Simulation summary

We ran r2SCAN+D3(BJ) on Sb substituting for S in demicheleite-(Cl) (BiSCl) (Pnma) (1 in 8) and found that its total spin moment per cell is 1 μ_B and its largest atomic spin magnetic moment is 0.164 μ_B.

We ran PBE+D3 on Se substituting for I in BiTeI (P63mc) (1 in 8) (remark: doubtful: the moment doesn't fit the electron count, so bands are partly filled on this k-mesh) and found that its total spin moment per cell is 0.889 μ_B and its largest atomic spin magnetic moment is 0.288 μ_B.